compound  space group  case  functional  result
Sc4Sb3Se  Cmmm  -  HISS  density of states within about 0.4 eV of the Fermi energy 0.245 states/eV per atom
Sc$_2$MgN(10-10)  P6$_3$/mmc, no. 194  film thickness 13.9 Å  r2SCAN  density of states within about 0.2 eV of the Fermi energy 0.875 states/eV per atom
Zn$_6$NbZr  P4/mmm, no. 123  Ag on the Zn site (next to 4 Nb and 8 Zn), 1 in every 24 substituted  r2SCAN  substitutional energy 1.03 eV
half-Heusler PdZrGe(110)  -  film thickness 6.5 Å  MACE-MPA-0+D3(BJ) (machine-learned potential)  surface formation energy 1.99 J/m^2